Calculated properties

Y2GeO5 (C2/c) | r²SCAN | electron density-of-states effective mass: 0.48 m₀ | Nc at room temperature: 8.3e+18 cm⁻³ | CB1–CB2 separation: 1.04 eV | effective hole mass: 4.0 m₀ | effective hole mass for density of states calculations: 7.3 m₀ | effective density of states at the valence band edge at room temperature: 4.9e+20 cm⁻³
CmMnAsO (#129) | r²SCAN | electron density-of-states effective mass: 4.8 m₀ | Nc at room temperature: 2.7e+20 cm⁻³ | separation between the lowest conduction band and the next one of the same spin: 0.05 eV | effective hole mass: 0.61 m₀ | effective hole mass for density of states calculations: 1.9 m₀ | effective density of states at the valence band edge at room temperature: 6.5e+19 cm⁻³
RbK₂Sn₂Cl₇ (#44) | r2SCAN+rVV10 | electron density-of-states effective mass: 1.7 m₀ | Nc at room temperature: 5.6e+19 cm⁻³ | CB1–CB2 separation: 0.27 eV | effective hole mass: 0.76 m₀ | effective hole mass for density of states calculations: 1.7 m₀ | effective density of states at the valence band edge at room temperature: 5.8e+19 cm⁻³
CsSrDyCl₆ (#149) | r2SCAN+rVV10 | electron density-of-states effective mass: 8.1 m₀ | Nc at room temperature: 5.7e+20 cm⁻³ | CB1–CB2 separation: 0.00 eV | effective hole mass: 11 m₀ | effective hole mass for density of states calculations: 11 m₀ | effective density of states at the valence band edge at room temperature: 8.9e+20 cm⁻³
FeNb₃(PO₄)₆ (#146) | r2SCAN+U | electron density-of-states effective mass: 15 m₀ | Nc at room temperature: 1.5e+21 cm⁻³ | separation between the lowest conduction band and the next one of the same spin: 0.00 eV | separation between Ec↑ and Ec↓: 0.16 eV | effective hole mass: 9.5 m₀ | effective hole mass for density of states calculations: 13 m₀
Ba₅As₃H (#193) | r2SCAN+rVV10 | electron density-of-states effective mass: 1.5 m₀ | Nc at room temperature: 4.6e+19 cm⁻³ | CB1–CB2 separation: 0.00 eV | effective hole mass: 0.32 m₀ | effective hole mass for density of states calculations: 0.32 m₀ | effective density of states at the valence band edge at room temperature: 4.5e+18 cm⁻³
Cs2KFeOF5 (I4mm) | r2SCAN+U | electron density-of-states effective mass: 4.7 m₀ | Nc at room temperature: 2.6e+20 cm⁻³ | separation between the lowest conduction band and the next one of the same spin: 1.29 eV | effective hole mass: 46 m₀ | effective hole mass for density of states calculations: 31 m₀ | effective density of states at the valence band edge at room temperature: 4.4e+21 cm⁻³
RbUTaO₆ (#74) | r²SCAN | electron density-of-states effective mass: 22 m₀ | Nc at room temperature: 2.7e+21 cm⁻³ | CB1–CB2 separation: 0.00 eV | effective hole mass: 2.6 m₀ | effective hole mass for density of states calculations: 5.6 m₀ | effective density of states at the valence band edge at room temperature: 3.3e+20 cm⁻³